Calculated properties

LDA run on PdAg4Sn, (100) film, about 9 Å thick (on the ordered crystal's own axes) finished: computed E_gap = 0.00 eV
HSE06 run on ScPt4In3 in C2/m finished: atomic volume = 17.9 Å^3/atom
r2SCAN run on Ti3Ir2Pt, (101) film, about 11 Å thick ({301} on the underlying tetragonal axes), with Ni for the outermost Ir finished: computed E_gap = 0.00 eV
PBEsol run on Ba2SrCaP2O in Immm finished: formation energy from the elements = -1.65 eV/atom
GFN1-xTB (tight binding) run on InAl2GaP3As in Pm finished: atomic volume = 22.8 Å^3/atom
HSE06 run on Ag2InAlTe4 in I-4 finished: computed largest energy gap near the Fermi level = 1.559 eV, computed energy gap between occupied and unoccupied states = 1.559 eV
PBEsol run on IrPt3Sb8(0001) surface in R-3, 3.7 Å film finished: DOS within ~0.2 eV of EF = 0.521 states/eV per atom
LDA run on YNiAl5 in P4/mmm finished: formation energy from the elements = -0.50 eV/atom
optB88-vdW run on ordered PbS0.25Se0.75 in Pmm2 finished: computed largest energy gap near the Fermi level = 0.420 eV, computed energy gap between occupied and unoccupied states = 0.420 eV
PBEsol run on calcium titanate-type magnesium aluminum oxide, Mg-site P, 10% P finished: total spin moment per cell = 1 μB, maximum site-projected spin moment = 0.270 μB
HSEsol run on MnCo4Ni4, (100) film, about 11 Å thick (on the ordered crystal's own axes) finished: magnetization M = 1.65 μB per atom
PBEsol run on Pt6Cu5Sb in Immm (remark: without LO-TO splitting) finished: highest-frequency Γ mode without LO–TO splitting = 224 1/cm